- alpha-Al2O3 (R-3c), C on O's site next to interstitial H, charge +1, C1 symmetry, local vibrational mode: the 3rd highest of 3, a bend or wag of H across its bond to C: HSE06 at r2SCAN's lattice harmonic vibrational wavenumber 1139 cm-1
- 4H-SiC (P63mc), complex of carbon on the silicon site and a nitrogen-for-carbon substitution, 4H polytype, charge +1, Cs symmetry, local vibrational mode: the highest of 3: PBEsol at r2SCAN's lattice (remark: may lie within the host's longitudinal optical band) harmonic vibrational wavenumber 1020 cm-1
- monoclinic ZrO2 (P21/c), complex of a carbon-for-oxygen substitution and an interstitial hydrogen atom, charge +3, at a 3-fold site of O, C1 symmetry, local vibrational mode: the highest of 5, mainly a stretch of C-H: PBEsol at r2SCAN's lattice harmonic vibrational wavenumber 2972 cm-1
- c-Si, complex of tellurium at a substitutional site and an interstitial oxygen atom, charge +1, Cs symmetry, local vibrational mode: the 2nd highest of 2, mostly of atoms other than the defect's O: PBEsol at r2SCAN's lattice vibrational wavenumber in the harmonic approximation using a cell with 64 sites and a single k point 624 cm-1
- zincite (ZnO), nitrogen-for-oxygen substitution, charge -1, C3v symmetry, local vibrational mode: the 2nd highest of 3, mainly a stretch of Zn-N: HSE06 at r2SCAN's lattice (remark: its lab check passed, but had no case like this) harmonic vibrational wavenumber 636 cm-1
- hydroxylated α-cristobalite SiO2(101) (single silanols, 4.9 OH/nm²), band of the O-H stretch of OH bonded to Si (2 modes per cell) at the reacting site before the step O-H* + Hf(MeCp)2Me(OMe) → O-Hf(MeCp)2(OMe)* + CH4, cell area 1.6 nm²: rev-vdW-DF2 (remark: such values missed their lab check in r2SCAN+rVV10) intensity-weighted average harmonic wavenumber 3622 cm-1
- (0001)-oriented β-Si3N4 with 6.0 NH2 and 6.0 NH surface species per nm², band of the N-H stretch of hydrogen-bonded NH2 bonded to two Si (the lower in wavenumber of 2 such; one mode per cell) at the reacting site before the step N-MoF5* + N2H4 → N-MoF4(NHNH2)* + HF (earlier: MoF6 binds at N-H and loses F as HF; one surface proton had also moved), cell area 1.5 nm²: rev-vdW-DF2 (remark: such values missed their lab check in r2SCAN+rVV10) ω_harm 2792 cm-1
- 2H-WSe2, complex of a nitrogen-for-selenium substitution and a tantalum-for-tungsten substitution, 2H polytype, at the measured lattice, charge -1, Cs symmetry, local vibrational mode: the highest of 4: PBEsol harmonic vibrational wavenumber 593 cm-1
- cuprite (Cu2O), complex of a nitrogen-for-oxygen substitution and a nitrogen-for-oxygen substitution, charge -1, D2d symmetry, local vibrational mode: the 3rd highest of 3, shared by the defect's N and N, 2-fold degenerate: RPBE at r2SCAN's lattice (remark: its lab check passed, but had no case like this) harmonic vibrational wavenumber 711 cm-1
- gaseous PH2Cl⁺, doublet, cation of: chlorophosphine: ωB97X-D3(BJ) vibrational wavenumber in the harmonic approximation (mode 1 out of 6, lowest first) 672 cm-1, vibrational wavenumber in the harmonic approximation (mode 2 out of 6, lowest first) 744 cm-1, vibrational wavenumber in the harmonic approximation (mode 3 out of 6, lowest first) 754 cm-1, vibrational wavenumber in the harmonic approximation (mode 4 out of 6, lowest first) 1056 cm-1, vibrational wavenumber in the harmonic approximation (mode 5 out of 6, lowest first) 2482 cm-1, vibrational wavenumber in the harmonic approximation (mode 6 out of 6, lowest first) 2535 cm-1
- hydroxylated monoclinic HfO2(-111) with terminal and bridging OH densities of 2.3 and 2.3 nm⁻² respectively, band of the bend of OH bonded to two Hf (the higher in wavenumber of 2 such; one mode per cell) at the reacting site before the step OH* + aniline → NHPh* + H2O, cell area 1.3 nm²: r2SCAN+rVV10 (remark: such values missed their lab check in r2SCAN+rVV10) ω_harm 1088 cm-1, harmonic band position after H → D exchange 789 cm-1
- Ge(100)-(2×1):H with one H bonded to each Ge of every dimer, band of the antisymmetric C-H stretch of CH2 bonded to C and N (2 modes per cell) at the reacting site after the step Ge-H* + Hf(NEtMe)4 → Ge-Hf(NEtMe)3* + HNEtMe, cell area 1.3 nm²: rev-vdW-DF2 (remark: the product may have lower forms) intensity-weighted average harmonic wavenumber 2864 cm-1
- gaseous RhCl2⁻, triplet, anion of: rhodium dichloride: ωB97X-D3(BJ) vibrational wavenumber in the harmonic approximation (mode 1 out of 4, lowest first) 76 cm-1, vibrational wavenumber in the harmonic approximation (mode 2 out of 4, lowest first) 77 cm-1, vibrational wavenumber in the harmonic approximation (mode 3 out of 4, lowest first) 272 cm-1, vibrational wavenumber in the harmonic approximation (mode 4 out of 4, lowest first) 339 cm-1
- zinc-blende GaP (F-43m), Zn on Ga's site next to interstitial H, charge 0, C3v symmetry, local vibrational mode: the highest of 4, mainly a stretch of P-H: HSE06 at r2SCAN's lattice vibrational wavenumber in the harmonic approximation using a cell with 64 sites and a single k point 2532 cm-1
- clean Si0.75Ge0.25(001)-2×1, band of the wag of SiH2 bonded to two Si (mixed with the twist of SiH2 bonded to two Si; one mode per cell) at the reacting site after the step Si2H6(g) → Si2H5* + H* (at the two atoms of one dimer (bare Si and bare Si)), cell area 2.4 nm²: r2SCAN+rVV10 (remark: the product may have lower forms) ω_harm 646 cm-1
- monoclinic Ga2O3, complex of a carbon-for-oxygen substitution and an interstitial hydrogen atom, charge +1, at a 3-fold site of O, C1 symmetry, local vibrational mode: the 3rd highest of 4, a bend or wag of H across its bond to O: RPBE at r2SCAN's lattice vibrational wavenumber in the harmonic approximation using a cell with 80 sites and a single k point 1308 cm-1
- adsorbate-free Cu(111), band of the antisymmetric C-H stretch of CH3 bonded to C (mixed with the antisymmetric C-H stretch of CH2 bonded to C and S; the lower in wavenumber of 2 such; one mode per cell) at the reacting site after the step EtSH → SEt* + H* (EtSH dissociates at a bond to H), cell area 0.9 nm²: r2SCAN+rVV10 (remark: such values missed their lab check in r2SCAN+rVV10; the product may have lower forms) ω_harm 3056 cm-1, anharmonic wavenumber ν̃_anh (Morse approximation) 2927 cm-1, harmonic band position after H → D exchange 2260 cm-1
- gaseous InI3⁻, doublet, anion of: indium triiodide: ωB97X-D3(BJ) vibrational wavenumber in the harmonic approximation (mode 1 out of 6, lowest first) 38 cm-1, vibrational wavenumber in the harmonic approximation (mode 2 out of 6, lowest first) 39 cm-1, vibrational wavenumber in the harmonic approximation (mode 3 out of 6, lowest first) 58 cm-1, vibrational wavenumber in the harmonic approximation (mode 4 out of 6, lowest first) 157 cm-1, vibrational wavenumber in the harmonic approximation (mode 5 out of 6, lowest first) 185 cm-1, vibrational wavenumber in the harmonic approximation (mode 6 out of 6, lowest first) 186 cm-1